Calculations on SiH$_2$I$_2$ on the Si-terminated PtSi(011) surface (axes b < a < c) with a precoverage of 15.8 Si per nm² (surface cell area 1.58 nm²) with RPBE//rev-vdW-DF2 (remark: the same calculation in rev-vdW-DF2 missed its lab check on clean surfaces; the search may have missed a lower arrangement of the layer) yield an E$_{ad}$ (negative = bound) of 0.28 eV. With optB88-vdW//rev-vdW-DF2, we obtain for BH$_3$ on Pt(111) (remark: the same calculation in rev-vdW-DF2 missed its lab check) an E$_{ad}$ (negative = bound) of -2.08 eV. Calculations on H$_2$ on Br-precovered Mo(321) (7.2 Br/nm²) (surface cell area 1.11 nm²) with RPBE//rev-vdW-DF2 (remark: the same calculation in rev-vdW-DF2 missed its lab check on clean surfaces) yield an E$_{ad}$ (negative = bound) of 0.06 eV. Calculations on TaCl$_5$ adsorbed on germanium (100)-(2×1) with one OH and one H on every dimer, the OH groups lined up on the same side of the row (molecular adsorption, coverage 0.78 nm⁻²) with ωB97M-V//r2SCAN+rVV10 (remark: not checked against measurements; a bond of the surface opens) yield an energy of adsorption, negative when adsorption is favorable of -2.16 eV. With RPBE-D3//r2SCAN+rVV10, we obtain for dicobalt hexacarbonyl tert-butylacetylene adsorbed on hydroxylated bixbyite In2O3(111), with 3.4 bridging OH per nm² (molecular adsorption, coverage 0.56 nm⁻²) (remark: not checked against measurements; a bond of the surface opens) an energy of adsorption, negative when adsorption is favorable of -0.55 eV. Calculations on Al(hfac)I2 adsorbed on Al/Cu-terminated θ-CuAl2(101) (hfac: hexafluoroacetylacetonate) with RPBE//rev-vdW-DF2 (remark: the same calculation in rev-vdW-DF2 missed its lab check; some starts fell apart, so it may be short-lived) yield an E$_{ad}$ (negative = bound) of 0.12 eV and a ΔE$_{form}$ vs. solid Al and gaseous HI, H$_2$O, CH$_4$, HF, H$_2$ of 8.10 eV. With ωB97M-V//r2SCAN+rVV10, we obtain for AlMe2(OiPr) adsorbed on amorphous Al2O3 with 7.2 F per nm² (coverage 0.90 per nm², intact) (remark: not checked against measurements; one small patch, and a learned potential made the glass; counts from the monomer, though the vapour can be largely dimers; the surface is metastable, as it has a lower form; a bond of the surface opens) an energy of adsorption, negative when adsorption is favorable of -2.83 eV. Calculations on SiCl4 adsorbed on Si-terminated IrSi(011) (axes b < a < c) precovered with 3.8 PF3 per nm² (surface cell area 1.57 nm²) with optB88-vdW//rev-vdW-DF2 (remark: the same calculation in rev-vdW-DF2 missed its lab check on clean surfaces) yield an E$_{ad}$ (negative = bound) of -0.60 eV and an E$_{ads}$ − E$_{ads}$(clean surface), positive if weaker of -0.06 eV. With optB88-vdW//rev-vdW-DF2, we obtain for RhF6 adsorbed on Rh(111) precovered with 11.9 Al per nm² (1.01 nm² cell) (remark: the same calculation in rev-vdW-DF2 missed its lab check on clean surfaces; it may split as it lands; the search may have missed a lower arrangement of the layer) an E$_{ad}$ (negative = bound) of -9.01 eV and an E$_{ads}$ − E$_{ads}$(clean surface), positive if weaker of -4.71 eV. Calculations on Ti(N(CH3)2)2Cl2 adsorbed on Si-terminated C54-TiSi2(111) precovered with 7.3 CH3 per nm² (1.36 nm² cell) with RPBE//rev-vdW-DF2 (remark: the same calculation in rev-vdW-DF2 missed its lab check on clean surfaces; the surface itself rearranges; the layer rearranges into a lower form than its reference; an adsorbed state may be short-lived; the layer has a lower arrangement that the search missed; may include a further rebuilding of the surface) yield an E$_{ad}$ (negative = bound) of 0.33 eV. Calculations on atomic I adsorbed on Si-terminated tetragonal MoSi2(112) precovered with 3.6 (Cp) per nm² (surface cell area 1.65 nm²) with RPBE//rev-vdW-DF2 (remark: the same calculation in rev-vdW-DF2 missed its lab check on clean surfaces; the search may have missed a lower arrangement of the layer) yield an E$_{ad}$ (negative = bound) of -1.24 eV. With ωB97M-V//r2SCAN+rVV10, we obtain for N$_2$H$_4$ adsorbed on hydroxylated m-HfO$_2$(001), 7.6 bridging OH nm⁻² (molecular adsorption, coverage 0.95 nm⁻²) (remark: not checked against measurements) an energy of adsorption, negative when adsorption is favorable of -1.44 eV. With optB88-vdW//rev-vdW-DF2, we obtain for CH$_3$Cl on Al-terminated Ni$_2$Al$_3$(10$\bar{1}$1) (remark: the same calculation in rev-vdW-DF2 missed its lab check) an E$_{ad}$ (negative = bound) of -0.48 eV and a formation energy relative to CH$_4$(g), HCl(g) and H$_2$(g) of 0.34 eV. With RPBE//rev-vdW-DF2, we obtain for RuCl2(CO)3 adsorbed on the Ru/Si-terminated (110) facet of RuSi with CsCl-type structure at an Cl precoverage of 5.1 per nm² (in-plane cell area 0.97 nm²) (remark: the same calculation in rev-vdW-DF2 missed its lab check on clean surfaces; the surface itself rearranges; an adsorbed state may be short-lived) an E$_{ad}$ (negative = bound) of 0.57 eV and an E$_{ads}$ − E$_{ads}$(clean surface), positive if weaker of 1.75 eV. With RPBE//rev-vdW-DF2, we obtain for SiH$_4$/PF$_3$-covered δ-Ni$_2$Si(100) (b < a < c, Ni-terminated, 2.9 PF$_3$/nm²) (surface cell area 1.05 nm²) (remark: the same calculation in rev-vdW-DF2 missed its lab check on clean surfaces) an E$_{ad}$ (negative = bound) of -0.87 eV and an E$_{ads}$ − E$_{ads}$(clean surface), positive if weaker of 0.23 eV. With r2SCAN+rVV10, we obtain for the NF$_3$ adsorption complex on clean Al(111) (molecular adsorption, coverage 0.91 nm⁻²) (remark: this method missed its lab check; at best metastable, as a reacted form is lower in r2SCAN+rVV10) an energy of adsorption, negative when adsorption is favorable of -0.15 eV. Calculations on Si2H6 adsorbed on Co/Si-terminated CoSi(100) precovered with 0.6 iPr-dad per nm² (1.56 nm² cell, iPr-dad: 1,4-diisopropyl-1,4-diazabutadiene) with optB88-vdW//rev-vdW-DF2 (remark: the same calculation in rev-vdW-DF2 missed its lab check on clean surfaces; it may split as it lands) yield an E$_{ad}$ (negative = bound) of -2.28 eV. Calculations on Ru(Me-amd)2(CO)2 adsorbed on Ru(0001) precovered with 1.3 Me-amd per nm² (1.59 nm² cell, Me-amd: N,N'-dimethylacetamidinate) with RPBE//rev-vdW-DF2 (remark: the same calculation in rev-vdW-DF2 missed its lab check on clean surfaces; the search may have missed a lower arrangement of the layer) yield an E$_{ad}$ (negative = bound) of -0.05 eV and an E$_{ads}$ − E$_{ads}$(clean surface), positive if weaker of 0.74 eV. With r2SCAN+rVV10, we obtain for dicobalt hexacarbonyl tert-butylacetylene adsorbed on bare β-Ga2O3(010) (coverage 0.73 per nm², intact) (remark: not checked against measurements; the surface is metastable, as it has a lower form) an energy of adsorption, negative when adsorption is favorable of -2.28 eV. Calculations on Al(CH$_3$)$_3$ adsorbed on the Al-terminated (110) face of Al$_3$Ta after preadsorption of 3.6 N(CH$_3$)$_2$ species per nm² (surface cell area 1.4 nm²) with optB88-vdW//rev-vdW-DF2 (remark: the same calculation in rev-vdW-DF2 missed its lab check on clean surfaces; it may split as it lands) yield an E$_{ad}$ (negative = bound) of -0.69 eV. Calculations on Co/Si-terminated CoSi$_2$(110) with adsorbed SiCl$_3$CH$_3$ with rev-vdW-DF2 (remark: this method missed its lab check) yield an E$_{ad}$ (negative = bound) of -0.48 eV and a ΔE$_f$ [CH$_4$(g)/SiH$_4$(g)/HCl(g)/H$_2$(g) reference] of -2.86 eV. Calculations on H$_2$ on fluorinated cubic bixbyite Y$_2$O$_3$(111) with F_br at 3.1 nm⁻² (molecular adsorption, coverage 0.52 nm⁻²) with ωB97M-V//r2SCAN+rVV10 (remark: not checked against measurements) yield an energy of adsorption, negative when adsorption is favorable of -0.17 eV. With ωB97M-V//r2SCAN+rVV10, we obtain for InMe3 adsorbed on β-Si3N4(0001) with 6.0 Cl and 6.0 NH per nm² (molecular adsorption, coverage 0.67 nm⁻²) (remark: not checked against measurements; at best metastable, as a reacted form is lower in r2SCAN+rVV10) an energy of adsorption, negative when adsorption is favorable of -0.49 eV. Calculations on IrF$_6$ on B-precovered Ir(111) (21.3 B/nm²) (surface cell area 1.03 nm²) with RPBE//rev-vdW-DF2 (remark: the same calculation in rev-vdW-DF2 missed its lab check on clean surfaces; the surface itself rearranges; an adsorbed state may be short-lived; the search may have missed a lower arrangement of the layer) yield an E$_{ad}$ (negative = bound) of -3.81 eV and an E$_{ads}$ − E$_{ads}$(clean surface), positive if weaker of -2.60 eV.